First-principles data

| formula | system | method | remark | result |
|---|---|---|---|---|
| otherwise H-covered Si(001)-2×1, with its top two layers of Ge | reaction B2H6(g) → BH3* + BH3(g) (dissociative adsorption) at the two atoms of one dimer (bare Ge and bare Ge), 2.36 nm² simulation cell | HSE06-D3(BJ)//r2SCAN+rVV10 | not checked against measurements | precursor-state adsorption energy before reaction (negative = bound) -0.43 eV; energy of the separated products relative to the separated reactants 0.67 eV |
| fluorinated β-Ga2O3(010), with 11.6 F per nm² | ligand transfer F* + BCl3 → Cl* + BFCl2, which hands Cl to a top Ga atom (originally bonded to 3 F and 2 O; already with 2 Cl in place of as many F), 1.37 nm² cell | HSE06-D3(BJ)//r2SCAN+rVV10 | not checked against measurements; the surface is metastable, as it has a lower form | adsorption energy of the unreacted molecule (negative = exothermic) -1.09 eV |
| OH-terminated α-Al2O3(0001) with a bridging-OH coverage of 15.3 per nm² | reaction O-H* + SiH2I2 → O-SiH2I* + HI (first ligand exchange), 1.37 nm² simulation cell | rev-vdW-DF2//r2SCAN+rVV10 | not checked against measurements | precursor-state adsorption energy before reaction (negative = bound) -0.64 eV; energy of the separated products relative to the separated reactants -0.27 eV; energy change from the separated reactants to the separated products, at the energetically preferred site found -0.50 eV |
| H-covered Ge(001)-2×1 | reaction Si2H6(g) + H* → SiH3* + SiH4(g) (exchange with a surface group; the two bonds swap partners) at a surface Ge atom, 2.56 nm² simulation cell | ωB97M-V//r2SCAN+rVV10 with a CCSD(T) cluster correction | not checked against measurements | precursor-state adsorption energy before reaction (negative = bound) -0.50 eV; energy of the separated products relative to the separated reactants -0.49 eV; ΔE_rxn from the separated reactants to the adsorbed products, prior to desorption -0.73 eV; energy cost of desorbing the gaseous product from the surface 0.24 eV |
| otherwise hydrogen-terminated 4H-SiC(000-1) surface with steps one bilayer high | reaction H2O(g) → OH* + H* (dissociative adsorption; OH goes to the Si atom and H to the C atom) at an atom of a step's edge and a top atom bonded to it (bare Si and bare C), 2.62 nm² simulation cell | rev-vdW-DF2//r2SCAN+rVV10 | not checked against measurements | precursor-state adsorption energy before reaction (negative = bound) -0.83 eV; reaction energy from separated reactants to product -3.62 eV |
| clean (11-20) face of AlN | reaction SiH4(g) → SiH3* + H* (dissociative adsorption; SiH3 goes to the N atom and H to the Al atom) at two bonded surface atoms (bare Al and bare N), 1.07 nm² simulation cell | r2SCAN+rVV10 | not checked against measurements | precursor-state adsorption energy before reaction (negative = bound) -0.89 eV; reaction energy from separated reactants to product -1.76 eV |
| H-Si(111) surface with each top Si atom singly terminated | etch step (*Si)GeH2F + H(g) → *Si• + GeH3F(g) (H• breaking the last Ge-Si back bond, from the Ge side), lateral cell size: 1.15 nm² | HSE06-D3(BJ)//r2SCAN+rVV10 with a CCSD(T) cluster correction | not checked against measurements | adsorption energy of the pre-reaction complex (negative if exothermic) 0.00 eV; ΔE_rxn with reactants and products at infinite separation -0.78 eV; ΔE (separated reactants → adsorbed products) -1.03 eV; energy required to desorb the volatile reaction product 0.25 eV |
| α-cristobalite SiO2(101) with 4.9 single silanols per nm² | reaction O-Si(nPr)(OMe)2* + H → O-Si(nPr)(OMe)* + MeOH (ligand's removal by a hydrogen atom; following O-H* + Si(nPr)(OMe)3 → O-Si(nPr)(OMe)2* + MeOH; the grafted Si is bonded to one O of the surface), 1.63 nm² cell | RPBE//r2SCAN+rVV10 | not checked against measurements | precursor-state adsorption energy before reaction (negative = bound) 0.05 eV; energy of the separated products relative to the separated reactants 0.09 eV; ΔE_rxn from the separated reactants to the adsorbed products, prior to desorption 0.08 eV; energy cost of desorbing the gaseous product from the surface 0.01 eV |
| 6-fold site of α-AlF3(01-12) | ligand transfer F* + BCl3 → Cl* + BFCl2, which hands Cl to a top Al atom (originally bonded to 6 F; already with 2 Cl in place of as many F), in-plane supercell area: 1.92 nm2 | ωB97M-V//r2SCAN+rVV10 | not checked against measurements | adsorption energy of the unreacted molecule (negative = exothermic) -1.11 eV; ΔE_rxn (separated reactants → adsorbed products, before desorption) 1.53 eV |
| fluorinated m-HfO2(-111), F areal density 18.3 × 10¹⁴ cm⁻² | ligand transfer F* + Ga(CH3)3 → CH3* + GaF(CH3)2, which hands CH3 to a top Hf atom (originally bonded to 5 F and 3 O), in-plane supercell area: 1.31 nm2 | HSE06-D3(BJ)//r2SCAN+rVV10 | not checked against measurements; the starting site has a lower form; the surface is metastable, as it has a lower form | adsorption energy of the unreacted molecule (negative = exothermic) -0.64 eV; ΔE (separated reactants → separated products) 0.93 eV; ΔE_rxn (separated reactants → adsorbed products, before desorption) -0.07 eV; desorption energy of the gaseous reaction product 1.00 eV |
| amorphous Si3N4 with NH2 and NH surface densities of 4.3 and 4.3 nm⁻² | etch step (*N)2(*NH)Si(NH2) + H2O(g) → (*N)2(*NH)Si(OH) + NH3(g) (H2O replacing NH2), initial d(Si-N) = 1.71, 1.71, 1.81, 1.85 Å at the reacting Si, 1.71 Å bond broken, cell area 1.16 nm² | HSE06-D3(BJ)//r2SCAN+rVV10 | not checked against measurements; one patch of a glass that a learned potential made; one site of one small amorphous model; the surface is metastable, as it has a lower form | adsorption energy of the pre-reaction complex (negative if exothermic) -0.42 eV; rxn energy (sep. reactants → sep. products, best site found) -0.58 eV |
| amorphous Ta2O5 with a surface OH concentration of 4.7 per nm² | reaction O-H* + AlMe3 → O-AlMe2* + CH4 (first ligand exchange), 1.27 nm² simulation cell | HSE06-D3(BJ)//r2SCAN+rVV10 | not checked against measurements; one patch of a glass that a learned potential made | precursor-state adsorption energy before reaction (negative = bound) -1.89 eV; energy of the separated products relative to the separated reactants -2.92 eV; energy change from the separated reactants to the separated products, at the energetically preferred site found -3.31 eV; ΔE_rxn from the separated reactants to the adsorbed products, prior to desorption -3.14 eV; energy cost of desorbing the gaseous product from the surface 0.22 eV |